Calculated properties

According to DFT-PBEsol, a neutral Cu vacancy in SrCu2Se2 in P-3m1 (45-atom cell, from the pure elements) has an E_form of -0.06 eV.
According to DFT-PBEsol, a neutral La vacancy in LaY₄ in R3̄m, no. 166 (Y-rich limit, 35-atom supercell) has an E_form of 1.85 eV.
At the DFT (LDA) level, a neutral As vacancy (site 3 of 4) in BeAs₂ in P2₁/c, no. 14 (As-rich limit, 48-atom supercell) (remark: doubtful: it includes the strain energy of another functional's geometry) shows an E_form of 2.94 eV.
According to DFT-PBEsol, a neutral H vacancy (site 1 of 3) in KH₃O₂ in P2₁/c, no. 14 (24-atom simulation cell, with respect to the elemental phases) has an E_form of 3.11 eV.
According to DFT-PBEsol, a neutral B vacancy (3-fold site) in Ti₂NbB₄ in Immm, no. 71 (35-atom simulation cell, with respect to the elemental phases) has an E_form of 3.00 eV.
At the DFT-r2SCAN level, neutral antisite P on the In sublattice in InAl₄PAs₄ in Imm2, no. 44 (50-atom simulation cell, with respect to the elemental phases) shows an E_form of 2.52 eV.
At the PET-OMat-S (machine-learned potential) level, a neutral Ag-on-Pd antisite (site 4 of 4) in PtPd9Ag2 in P4/mmm (24-atom cell, from the pure elements) shows an E_form of -0.03 eV.
According to TM, a neutral As vacancy in Sc₂PAs in R3̄m, no. 166 (28-atom simulation cell, with respect to the elemental phases) (remark: doubtful: it includes the strain energy of another functional's geometry) has an E_form of 3.04 eV.
According to DFT-r2SCAN, neutral C at an interstitial site in Sc₄Ni₅Zn in P4/mmm, no. 123 (40-atom simulation cell, with respect to the elemental phases) (remark: doubtful) has an E_form of -0.45 eV.
According to DFT-PBEsol, a neutral Ti vacancy in TiTaCo₂Al₄ in P4mm, no. 99 (32-atom simulation cell, with respect to the elemental phases) has an E_form of 2.99 eV.
According to PET-OMat-S (machine-learned potential), a neutral Mn-on-P antisite (site 1 of 3) in La2MnIr3P4 in P-4m2 (30-atom cell, from the pure elements) has an E_form of 1.78 eV.
According to DFT-PBEsol, the neutral O self-interstitial in Y₂ZnMnO₆ in C2/m, no. 12 (40-atom simulation cell, with respect to the elemental phases) has an E_form of 3.02 eV.